We ran ωB97X-D3(BJ) on the reactant complex of the gas-phase insertion NbH3Cp2 + SiF2 → NbH2(SiHF2)Cp2 (singlet) and found that its scissile Nb–H bond distance is 1.80 Å, its Mayer bond order of the Nb–H bond broken in the reaction is 0.61, its Nb–Si distance (bond formed in the reaction) is 3.43 Å, its bond order (Mayer) of the Nb–Si bond formed on going from reactants to products is 0.31, its Si–H distance (bond formed in the reaction) is 1.79 Å and its bond order (Mayer) of the Si–H bond formed on going from reactants to products is 0.35.